DFT results

[WC] TiCo3, film with its surfaces parallel to the (0001) planes, ≈8 Å thick, Ti → Mn substitution at the outermost Ti sites: magnetic moment per atom = 0.99 μ_B/atom
[DFT (PBEsol)] HfZrCSb (P-3m1), (11-20) face, 8.5 Å thick: calculated band gap = 0.00 eV
[GW (G0W0 from r2SCAN)] RbLi2F3 (I4/mmm), (1 0 0) face, 3.9 Å thick (remark: doubtful): calculated band gap = 9.97 eV
[hybrid DFT (HSE06)] ordered In0.25Ga0.75P0.75Sb0.25 (P3m1): calculated widest band gap in the vicinity of the Fermi level = 0.393 eV, calculated energy gap between occupied and unoccupied states = 0.393 eV
[hybrid DFT (HSE06)] SrIrRh2Ga4 (R-3m), (10-10) face, 6.1 Å thick: calculated band gap = 0.00 eV
[DFT (r2SCAN)] zinc-blende CdTe (F-43m): lattice parameter a = 6.558 Å; vs experiment: a = 6.481 Å (zincblende, 300 K)
[hybrid DFT (HSE06)] CsCaMnCl6 (C2), (1 0 0) face, 6.9 Å thick: calculated band gap = 2.30 eV
[SOGGA11] Sc6As2PSb3 (C2/m): calculated band gap = 0.00 eV
[hybrid DFT (HSE06)] Ba3AlN3 (P6_3/m), (0001) face, 11.1 Å thick: E_vac − E_VBM = 3.15 eV
[DFT (LDA)] ordered Rb0.8K0.2F (Immm), F_i⁰, 30-atom supercell: net μ_spin per cell = 1 μB, max. atomic spin moment ms = 0.470 μB
[PBEsol+DMFT] LaNi9In2 (P4/mbm): highest long-lived on-site d-electron moment in the paramagnetic (PM) phase = 0.213 μB, largest instantaneous d-shell magnetic moment = 1.024 μB, quasi-particle mass in units of the bare band mass = 1.819
[DFT (r2SCAN)] Cu3AsS4 (P-43m): DOS within ~0.4 eV of EF = 0.347 states/eV per atom
[WC] SnSO (P2_13): optical absorption threshold at 10 per micron = 1.797 eV, spectral reflectance at 589 nm = 31.89 %, n(589 nm) = 3.452, n(193 nm) = 2.179, extinction coefficient k at 193 nm = 2.156
[r2SCAN+SOC] Mg3Y2Cu (R-3m): DOS within ~0.4 eV of EF = 0.814 states/eV per atom
[DFT (r2SCAN)] Rh7Sn (Fm-3m), Si_Sn, 1-in-4 replacement: lattice parameter a = 7.678 Å, mean dopant-site bond length (CN = 12) = 2.647 Å, ΔV_atom/V_atom = -1.535 %
[r2SCAN+rVV10] Ni5Al (P-62m), (10-10) surface, 3.7 Å film: DOS within ~0.2 eV of EF = 0.891 states/eV per atom, spin polarisation of the electronic states near the Fermi level = -57.57 %, max. atomic spin moment ms = 0.701 μB